Computed values

compound; case; functional; remark; O 1s core-level binding energy (CLBE, from the surface's pre-adsorption vacuum level, aligned to one measured peak) [eV]; O 1s binding energy shift relative to the substrate peak [eV]
hydroxylated (1̄11) face of monoclinic-phase HfO₂ bearing 2.3 terminal and 2.3 bridging OH groups per square nanometer; "surface O atom (bonded to H and 2 Hf; 0.3 Å below the adsorbate-free surface's top heavy atom) beside the adsorbed product of the step O-Hf(OtBu)3* + H2O → O-Hf(OH)(OtBu)2* + tBuOH (earlier: Hf(OtBu)4 binds at O-H and loses OtBu as tBuOH), coverage 0.76 per nm²"; PBEsol ΔSCF on r²SCAN+rVV10 geometries; "its lab check passed, but had no case like this; the product may have lower forms"; 536.32; 0.97